gaseous Al(PH3), name: (phosphine)aluminium | ωB97X-D3(BJ) | Hirshfeld partial charge on aluminum -0.10 e | net charge on coordinated phosphine from Hirshfeld population analysis 0.10 e | Hirshfeld spin density on Al 0.76 | spin population on the PH3 fragment from Hirshfeld analysis 0.24
gaseous AlCl2(AsH3)⁺, singlet, cation of: (arsine)dichloroaluminium | ωB97X-D3(BJ) | Hirshfeld partial charge on aluminum 0.61 e | Hirshfeld partial charge on each chlorine atom -0.09 e | Hirshfeld charge on the arsine ligand 0.57 e
gaseous AlMe(acac)⁺, singlet, cation of: (acetylacetonato)(methyl)aluminium | ωB97X-D3(BJ) | Hirshfeld partial charge on aluminum 0.81 e | net Hirshfeld charge on the Me ligand -0.03 e | Hirshfeld charge on the 2,4-pentanedionato ligand 0.23 e
gaseous Al(CF3)2, name: bis(trifluoromethyl)aluminium | ωB97X-D3(BJ) | Hirshfeld partial charge on aluminum 0.48 e | Hirshfeld charge on each trifluoromethyl ligand -0.24 e | Hirshfeld spin density on Al 0.78 | Hirshfeld spin population on each trifluoromethyl ligand 0.11
gaseous AlCpMe2⁺, doublet, cation of: (cyclopentadienyl)dimethylaluminium | ωB97X-D3(BJ) | Hirshfeld partial charge on aluminum 0.54 e | Hirshfeld fragment charge of Cp 0.29 e | least positive methyl ligand charge (Hirshfeld) -0.03 e | maximum Hirshfeld charge on a single methyl ligand 0.20 e | Hirshfeld spin density on Al 0.08 | Hirshfeld ρ_spin(Cp) 0.12
gaseous Al(acac)3, name: tris(acetylacetonato)aluminium | ωB97X-D3(BJ) | Hirshfeld partial charge on aluminum 0.45 e | Hirshfeld charge on each acetylacetonato ligand -0.15 e
gaseous AlCl⁺, doublet, cation of: aluminium monochloride | ωB97X-D3(BJ) | Hirshfeld partial charge on aluminum 0.99 e | Hirshfeld partial charge on chlorine 0.01 e | Hirshfeld spin density on Al 0.85 | Hirshfeld spin density on Cl 0.15
gaseous Al(OH2)⁺, singlet, cation of: aquaaluminium | ωB97X-D3(BJ) | Hirshfeld partial charge on aluminum 0.67 e | Hirshfeld charge on the aqua ligand 0.33 e
gaseous AlMe(SiH3)⁻, singlet, anion of: methyl(silyl)aluminium | ωB97X-D3(BJ) | Hirshfeld partial charge on aluminum -0.20 e | net Hirshfeld charge on the Me ligand -0.36 e | Hirshfeld partial charge on the silyl ligand -0.44 e
gaseous AlCl2(StBu)⁺, doublet, cation of: (tert-butanethiolato)dichloroaluminium | ωB97X-D3(BJ) | Hirshfeld partial charge on aluminum 0.54 e | Hirshfeld partial charge on each chlorine atom -0.11 e | Hirshfeld charge on the tert-butanethiolato ligand 0.68 e | Hirshfeld spin density on Al 0.03 | Hirshfeld spin population on each Cl atom 0.01 | Hirshfeld spin population on the tert-butanethiolato ligand 0.94
gaseous AlMe2(nBu), name: butyldimethylaluminium | ωB97X-D3(BJ) | Hirshfeld partial charge on aluminum 0.52 e | sum of Hirshfeld atomic charges within each CH3 ligand -0.21 e | Hirshfeld charge on the butyl ligand -0.10 e
gaseous AlI⁺, doublet, cation of: aluminium monoiodide | ωB97X-D3(BJ) | Hirshfeld partial charge on aluminum 0.81 e | Hirshfeld partial charge on iodine 0.19 e | Hirshfeld spin density on Al 0.74 | Hirshfeld spin density on I 0.26
gaseous AlMe2Ph⁺, doublet, cation of: dimethyl(phenyl)aluminium | ωB97X-D3(BJ) | Hirshfeld partial charge on aluminum 0.67 e | sum of Hirshfeld atomic charges within each CH3 ligand -0.10 e | Hirshfeld charge on the phenyl ligand 0.53 e | Hirshfeld spin density on Al 0.07 | Hirshfeld spin population on each methyl ligand 0.02 | Hirshfeld spin population on the phenyl ligand 0.90
gaseous Al(OH)3, name: trihydroxoaluminium | ωB97X-D3(BJ) | Hirshfeld partial charge on aluminum 0.72 e | partial charge per OH ligand by Hirshfeld partitioning -0.24 e
gaseous AlCl3(C2H4), name: trichloro(ethylene)aluminium | ωB97X-D3(BJ) | Hirshfeld partial charge on aluminum 0.43 e | Hirshfeld partial charge on each chlorine atom -0.22 e | ethylene ligand charge (Hirshfeld) 0.21 e
gaseous Al(NMe3), name: (trimethylamine)aluminium | ωB97X-D3(BJ) | Hirshfeld partial charge on aluminum -0.21 e | Hirshfeld charge on the trimethylamine ligand 0.21 e | Hirshfeld spin density on Al 0.85 | Hirshfeld spin population on the trimethylamine ligand 0.14